Task: estimate the r2SCAN+rVV10 result for LiHgBi (F-43m).
Answer: minimum Hg–Bi interatomic distance 2.93 Å and minimum Li–Hg interatomic distance 2.93 Å

Q: What does r2SCAN+U give for CsSr2UO5 (Immm)?
A: The minimum U–O interatomic distance is 2.14 Å, the minimum Sr–O interatomic distance is 2.44 Å and the minimum Cs–O interatomic distance is 3.24 Å.